Simulation summary

LAK on r2SCAN geometries run on a-InGaZnO₄ obtained at a quenching rate of 270 K ps⁻¹, O atom (bonded to 3 In and 1 Zn; 3.67 Å from the defect) at interstitial H (charge +1; as a hydroxyl; nearest metals In at 2.6 Å, In at 2.7 Å, In at 2.8 Å, Ga at 2.8 Å and Zn at 2.9 Å) (remark: such values missed their lab check; a learned potential made the glass; includes a lasting rearrangement of the glass) finished: ¹⁷O quadrupolar coupling constant C_Q = 1.39 MHz